[HSE] CrFrSe2, (11-20) slab, thickness ≈ 8 Å, indices referred to the ordered cell, Cs substituted for the outermost Fr: E_vac − E_CBM = 2.60 eV
[rVV10] CrTa2S5Se (Cm), atomically thin sheet, 1L: cleaving energy = 0.43 J/m2
[PET-OMAD-S (machine-learned potential)] Ir2LaSrGe4 (010) (Amm2), 11.0 Å thick film: surface energy per unit area = 1.01 J/m2
[PBEsol+D3(BJ)] AlGaInAs3 (11-20) (P3m1), 8.2 Å thick film: ionisation energy = 5.05 eV